Computed values

harmonic transition-state theory on r2SCAN+rVV10//rev-vdW-DF2 run on elementary step CHCHCCH₂O* + O* → CCHCCH₂O* + OH* on Ru(101̄1) (remark: the same calculation in rev-vdW-DF2 missed its lab check on barriers) finished: log10 of the forward reaction rate per site in s⁻¹ at unit coverages and 200 °C = -0.5, log10 of the forward reaction rate per site in s⁻¹ at unit coverages and 300 °C = 1.9, log10 of the forward reaction rate per site in s⁻¹ at unit coverages and 400 °C = 3.6, log10 of the backward rate constant in site⁻¹ s⁻¹ at 300 °C and unit coverages = 4.7
harmonic transition-state theory on r2SCAN+rVV10//rev-vdW-DF2 run on reaction NiCp(NO)* → Ni(NO)* + (Cp)* on Al/Ni-terminated NiAl(110) (remark: the same calculation in rev-vdW-DF2 missed its lab check on barriers) finished: log10(k1/s⁻¹), forward step, T = 200 °C = -5.8, log10(k1/s⁻¹), forward step, T = 300 °C = -2.6, log10(k1/s⁻¹), forward step, T = 400 °C = -0.3, log10 of the backward rate constant in site⁻¹ s⁻¹ at 300 °C and unit coverages = 7.4, base-10 logarithm of the reactive sticking coefficient at 300 °C = 0.0